Calculated properties

Task: estimate the LAK on r²SCAN geometries result for an O atom (bonded to 2 In and 1 Zn; 3.66 Å from the defect) at an O vacancy (charge +2; the missing O was bonded to 1 Ga and 3 Zn; nearest metals Ga at 2.3 Å, Zn at 2.6 Å, Zn at 3.1 Å, Zn at 3.5 Å and Ga at 3.6 Å) in amorphous InGaZnO4 with a low mass density of 5.53 g cm⁻³ (remark: such values missed their lab check; a learned potential made the glass).
Answer: nuclear quadrupole coupling constant C_Q of ¹⁷O 2.85 MHz